DFT results

In solute atom at the [1-10]-axis Σ11 symmetric tilt CSL boundary on the (332) plane of fcc Cu, one solute per 1.20 nm² of boundary area by r2SCAN (remark: not checked against measurements) -> E(solute at its as-cleaved free-surface site) − E(solute on a substitutional site in bulk Cu) -1.20 eV